First-principles data

At the r²SCAN level, Ba$_2$InPuO$_6$ [P$\bar{1}$] shows a V/N of 15.6 A^3/atom.
According to r²SCAN+rVV10, KNbOBr2Cl2 [C2] has a mean net atomic charge of K from Bader analysis of 0.85 e, a mean net atomic charge of Nb from Bader analysis of 2.51 e, a mean net atomic charge of O from Bader analysis of -1.05 e, a mean net atomic charge of Br from Bader analysis of -0.53 e and a mean net atomic charge of Cl from Bader analysis of -0.62 e.
According to r²SCAN+U, CuMg$_{30}$VO$_{32}$ [Pmmm] has a net spin moment of 0.03 Bohr magnetons per atom.
According to r²SCAN+rVV10, C$_{14}$H$_{18}$BrNO$_4$S [P2$_1$] has an effective mass of holes in a direction inclined at 3° to [101] of 34 m₀.
At the r²SCAN level, La$_2$Zn$_3$Ge$_6$ [Cmcm] shows a 4s-projected electron count per Ge site in the occupied bands of 1.4, a Ge 4s-band center vs. E$_F$ (occupied states) of -8.77 eV, a 4p-projected electron count per Ge site in the occupied bands of 3.0 and a Ge 4p-band center vs. E$_F$ (occupied states) of -3.21 eV.
At the r²SCAN level, LaNi2BiAs [P4/nmm] shows a D(E$_F$) of 0.39 per eV per atom.
According to r²SCAN, MnCuAu2 [I4/mmm] has a volume-normalized absorption cross section of a small nanosphere in water (400–700 nm) of 18 μm²/μm³ and a volume-normalized absorption cross section of a small nanosphere in water (700–1350 nm) of 4.2 μm²/μm³.
At the r²SCAN+rVV10 shifted to the HSE06 gap level, Tl$_2$TaSCl$_5$ [I4mm] shows a direct absorption onset at α = 1 μm⁻¹ of 3.63 eV, a calculated energy difference ΔE (absorption onset minus band gap) of 0.72 eV, a direct absorption onset at α = 10 μm⁻¹ of 3.82 eV, a direct contribution to the absorption coefficient at 589 nm of 0.00 per μm and a limiting efficiency of a 0.5-micrometre-thick solar cell based on the direct absorption spectrum of 0.7 %.